Computed values

## MgHgGe<sub>2</sub>As<sub>3</sub>P [P1, no. 1]
PET-OMAD-S+D3(BJ) (machine-learned potential) results
Voigt–Reuss–Hill shear modulus: 24.80 GPa
polycrystalline Young's modulus (Hill): 65.85 GPa
Voigt-Reuss-Hill Poisson ratio ν<sub>VRH</sub>: 0.328
longitudinal acoustic velocity (polycrystalline average): 4.163 km s⁻¹
transverse acoustic velocity v<sub>T</sub> in polycrystalline form: 2.107 km s⁻¹
θ<sub>D</sub>^el: 246.4 K